optB88-vdW//rev-vdW-DF2 run on ZrCl2* + H* → ZrCl* + HCl* step on Al-terminated ZrAl3(110) with the D0₂₃ structure (remark: this method puts whole depositions too far uphill) finished: ΔE_rxn (species adsorbed separately) = 1.98 eV
ωB97M-V with measured sublimation enthalpies run on the reaction 3 Zn(C2H5)2(g) + MoOCl3(g) → Mo(s) + 3 Zn(C2H5)Cl(g) + 5/2 C2H4(g) + CO(g) + 5/2 H2(g) (remark: this method missed its lab check) finished: enthalpy of reaction at 298 K = -0.57 eV
r2SCAN+rVV10 run on isolated Zn adatom on H-terminated Si(100)-(2×1) (one H per dimer atom) (remark: this method missed its lab check on barriers) finished: hopping diffusion barrier E_hop along the lowest-barrier direction = 0.191 eV, hopping diffusion barrier along the second easiest direction = 0.197 eV
r2SCAN+rVV10 run on MgCp2 adsorbed on α-cristobalite SiO2(101) with 4.9 F per nm², undissociated, 0.61 molecules/nm² finished: deformation energy of the substrate = 0.02 eV, energy cost of distorting the adsorbate from its free geometry to its adsorbed geometry = 0.01 eV, interaction energy of adsorbate and substrate frozen in their adsorbed geometries = -0.49 eV, non-local dispersion part of the adsorption energy = -0.33 eV